2H-WSe$_{2}$ (P6$_{3}$/mmc, hexagonal), H at an interstitial site (H$_{\mathrm{i}}$), under the most favorable growth conditions for the defect by r²SCAN+rVV10 with HSE06 band edges => ΔE$_{f}$(q = +1) with the Fermi energy at the VBM 0.94 eV, ΔE$_{f}$(q = 0) with the Fermi energy at the VBM 2.11 eV, ΔE$_{f}$(q = -1) with the Fermi energy at the VBM 3.56 eV
ZrO2 (Pca21), As on O's site, site 4a at 0.13 0.43 0.36 by HSE06 hybrid DFT (remark: further charges may be stable) => (+/3+) charge transition level above the VBM 2.66 eV, (+/3+) charge transition level below the CBM 2.84 eV, (−/+) charge transition level above the VBM 3.27 eV, (−/+) charge transition level below the CBM 2.23 eV